DFT results

formula	space group	system	functional	remark	result
TiN	Fm-3m	cleavage fracture on a (100) plane decorated with Sc_Ti substitutional defects, 2.79 Sc/nm² (1 per 4 in-plane primitive cells), charge-neutral cell, cleaved between planes 2.12 Å apart, Ti and N in the outermost layer of both faces	r²SCAN	-	cohesive stress at a rigid separation of 2.2 Å 2.36 GPa
Al	Fm-3m	decohesion at a (111) layer of interstitial boron atoms, 1 B per 4 primitive in-plane unit cells (planar density 3.63 × 10¹⁴ cm⁻²), electrically neutral cell, fracture plane between layers initially 2.30 Å apart	r²SCAN	-	cohesive stress at a rigid separation of 0.25 Å 10.8 GPa; cohesive stress at a rigid separation of 0.45 Å 14.4 GPa; cohesive stress at a rigid separation of 0.61 Å 15.1 GPa; cohesive stress at a rigid separation of 0.65 Å 15.1 GPa; cohesive stress at a rigid separation of 0.9 Å 13.8 GPa; cohesive stress at a rigid separation of 1.4 Å 8.90 GPa
Cu	Fm-3m	cleavage through a sheet of P on Cu sites in the (100) plane, 3.92 P per nm² or 1 per 4 primitive cells of the plane, neutral cell, cut between atomic planes 1.79 Å apart	r²SCAN	-	cohesive stress at a rigid separation of 2.2 Å 4.01 GPa
Cu3Sn	Pmmn	brittle cleavage parallel to the (011) crystallographic plane, D0a, b < c < a setting, cleaved between planes 0.61 Å apart, Cu-terminated on both faces	r²SCAN	-	cohesive stress at a rigid separation of 1.05 Å 13.6 GPa; cohesive stress at a rigid separation of 1.4 Å 10.3 GPa; cohesive stress at a rigid separation of 1.9 Å 6.04 GPa; cohesive stress at a rigid separation of 2.6 Å 2.80 GPa; cohesive stress at a rigid separation of 3.6 Å 0.68 GPa
Mo	Im-3m	cleavage fracture on a (100) plane decorated with Se_Mo substitutional defects, 1 Se per 4 primitive in-plane unit cells (planar density 2.52 × 10¹⁴ cm⁻²), electrically neutral cell, fracture plane between layers initially 1.58 Å apart	r²SCAN	r2SCAN probably overstates the clean faces' magnetism	cohesive stress at a rigid separation of 2.2 Å 10.3 GPa
Pt2Si	I4/mmm	brittle cleavage parallel to the (001) crystallographic plane, cleaved between atomic layers 1.49 Å apart, one surface Si-terminated and the other Pt-terminated	r²SCAN	-	cohesive stress at a rigid separation of 1.4 Å 14.0 GPa; cohesive stress at a rigid separation of 1.9 Å 7.06 GPa; cohesive stress at a rigid separation of 2.6 Å 2.79 GPa; cohesive stress at a rigid separation of 3.6 Å 0.65 GPa
Ir	Fm-3m	cleavage fracture on a (111) plane decorated with Mn_Ir substitutional defects, 1 Mn per 4 primitive in-plane unit cells (planar density 3.91 × 10¹⁴ cm⁻²), electrically neutral cell, fracture plane between layers initially 2.22 Å apart	r²SCAN	-	cohesive stress at a rigid separation of 0.25 Å 34.4 GPa; cohesive stress at a rigid separation of 0.45 Å 40.4 GPa; cohesive stress at a rigid separation of 0.65 Å 37.7 GPa; cohesive stress at a rigid separation of 0.9 Å 30.2 GPa; cohesive stress at a rigid separation of 1.4 Å 15.8 GPa; cohesive stress at a rigid separation of 2.2 Å 4.64 GPa
GaN	P63mc	decohesion at a (10-10) layer of interstitial oxygen atoms, wurtzite phase, O areal density 1.51 nm⁻², i.e. 1 per 4 in-plane primitive cells, no net charge, cleavage between atomic layers separated by 1.84 Å, mixed Ga/N termination on each side	r²SCAN	-	cohesive stress at a rigid separation of 0.25 Å 30.7 GPa; cohesive stress at a rigid separation of 0.45 Å 35.0 GPa; cohesive stress at a rigid separation of 0.65 Å 32.4 GPa; cohesive stress at a rigid separation of 0.9 Å 26.0 GPa; cohesive stress at a rigid separation of 1.4 Å 13.6 GPa; cohesive stress at a rigid separation of 2.2 Å 4.18 GPa